Computed values

- HfZrTiSe$_6$ (hafnium zirconium titanium selenide) (Cm), atomically thin sheet, thickness 1 layer: PBE+D3(BJ) heat of formation -1.14 eV per atom
- MgCu$_2$ Laves phase, silver dopant on a copper site (Ag$_{\mathrm{Cu}}$), site fraction 1/16: r²SCAN (remark: doubtful: it includes the strain energy of another functional's geometry) energy of substitution 0.31 eV
- Na$_3$Cl$_2$I (P$\bar{3}$m1): PBE heat of formation -1.67 eV per atom
- magnesium hafnium phosphide MgHfP₂ (R3̄m), Se substitutional on P, sublattice concentration 1/14: LDA lattice parameter along the a axis 3.674 angstrom, cell length c 18.42 angstrom, mean distance between the dopant and its 6 nearest neighbours 2.727 angstrom, change in average atomic volume 0.620 %
- L10 NiFe: PBEsol lattice parameter along the a axis 2.473 angstrom, cell length c 3.523 angstrom, crystal density 8.828 g/cm³, nearest-neighbor distance averaged over all atoms 2.473 angstrom, smallest interatomic separation 2.473 angstrom [experimental value: a = 2.533, c = 3.582 Å (tetrataenite, tetraauricupride type, primitive tetragonal cell, Z=1); NiFe (tetrataenite, P4/mmm): density 8.275 g/cm³ (calculated from cell)]
- SnSi$_3$ (tin silicide) (P3m1), (11$\bar{2}$0) surface, 8.1-Å-thick slab passivated with hydrogen: HSE03 valence band maximum below the vacuum level 5.06 eV
- (100)-oriented FeB-type ZrGe surface, 3.5 Å thin film: LDA workfunction 3.46 eV
- Ga$_5$P$_2$N$_2$As (Cm): PBE+D3(BJ) calculated bandgap 0.00 eV
- ScSnSbTe$_4$ (R3m): rev-vdW-DF2 heat of formation -0.56 eV per atom
- BiSb3Te4Se2, neutral Sb vacancy (next to 3 Se and 3 Te) in a sheet, 20-atom cell: HSEsol (remark: doubtful) total spin moment per cell 0.498 Bohr magnetons, max. atomic spin moment m$_s$ 0.049 Bohr magnetons
- CuOsO$_3$ (copper osmium oxide) (R$\bar{3}$c), gold dopant on a copper site (Au$_{\mathrm{Cu}}$), site fraction 1/8: PBE lattice parameter along the a axis 5.192 angstrom, cell length c 13.76 angstrom, mean distance between the dopant and its 3 nearest neighbours 2.136 angstrom, change in average atomic volume 1.482 %
- LaNdH$_6$ (lanthanum neodymium hydride) (R$\bar{3}$m), lutetium dopant on a neodymium site (Lu$_{\mathrm{Nd}}$), site fraction 1/4: LDA energy of substitution -0.15 eV